DFT results

Q: What does transition-state theory on ωB97M(2)//PBE0-D3(BJ) give for the gas-phase reaction GaMe2(OiPr) + NH3 → GaMe2(NH2) + iPrOH (remark: not checked against measurements; the saddle lies below the separated products; the reactants first form a complex; the barrier from the reactants' complex may be much higher)?
A: The common logarithm of the pseudo-unimolecular rate constant in s⁻¹ at 200 °C with the co-reactant at 100 Pa is 3.2, the common logarithm of the pseudo-unimolecular rate constant in s⁻¹ at 300 °C with the co-reactant at 100 Pa is 3.0 and the common logarithm of the pseudo-unimolecular rate constant in s⁻¹ at 400 °C with the co-reactant at 100 Pa is 2.9.

Q: What does r2SCAN+rVV10 give for a Ta atom (in Cl4H5HfN3Ta; bonded to 2 N and 4 Cl) of the adsorbed product of the step Hf-N-H* + TaCl5 → Hf-N-TaCl4* + HCl (earlier: HfCl4 binds at N-H and loses Cl as HCl, then NH3 replaces the grafted group's Cl with NH2, releasing HCl (three times)) on NH$_{2}$/NH-terminated β-Si$_{3}$N$_{4}$(0001) with 6.0 NH$_{2}$ nm⁻² and 6.0 NH nm⁻² (0.67 nm⁻² coverage) (remark: the product may have lower forms)?
A: The distance from Ta to its nearest bonded N neighbour is 1.90 Å, the longest Ta–N bond length is 2.24 Å, the distance from Ta to its nearest bonded Cl neighbour is 2.34 Å, the longest Ta–Cl bond length is 2.42 Å and the vertical distance above the highest heavy atom of the adsorbate-free surface is 3.1 Å.

Q: What does DFT (r2SCAN) give for the Ba$_\text{Al}$ defect in AlN (aluminum nitride) (remark: this charge state isn't settled)?
A: The r$_{min}$(Ba–N), charge state q = +3 is 2.37 Å and the off-centre displacement of the Ba atom at charge +3 is 0.03 Å.

Task: estimate the r2SCAN+rVV10 result for XeF$_{2}$ on fluorinated wurtzite ZnO(10$\bar{1}$0), surface F density 11.9 × 10¹⁴ cm⁻² (non-dissociative adsorption, θ = 0.75 nm⁻²) (remark: the surface is metastable, as it has a lower form; at best metastable, as a reacted form is lower in r2SCAN+rVV10).
Answer: net atoms-in-molecules (Bader) charge on the adsorbate 0.03 e and vacuum-level change caused by the adsorbate -0.42 eV